Calculated properties

formula & symmetry & method & remark & energy of the lowest non-ferromagnetic order relative to the ferromagnetic state [meV per magnetic atom] \\
\hline
Co$_{2}$(PO$_{4}$)F & #141 & r²SCAN+rVV10 & - & -21 \\
Sr$_{5}$Mn$_{3}$As$_{2}$F$_{10}$ & #8 & r²SCAN+U & the magnetic order is undecided & -256 \\
MnOCl$_{2}$ & #71 & r²SCAN+rVV10 & - & -235 \\
ordered Cs$_{0.5}$Rb$_{0.5}$PdF$_{3}$ & #225 & r²SCAN+rVV10 & - & -372 \\
La2Cr2As2O3 & I4/mmm & r2SCAN meta-GGA & - & -222 \\
Ba$_{2}$MnScO$_{5}$ & #26 & r²SCAN+U & - & -10 \\
MnPdF$_{6}$ & #225 & r²SCAN+U & - & 65 \\
Fe$_{2}$Mo$_{3}$O$_{12}$ & #6 & r²SCAN+U & - & -4.4 \\